Computed values

r2SCAN run on Ti₆V₆Cr₂Cu in Fmmm (remark: doubtful: the cell and its end members may not have kept one structure) finished: energy of mixing from Ti2V2Cu and Ti2V2Cr in the I4/mmm structure = -36.38 meV/atom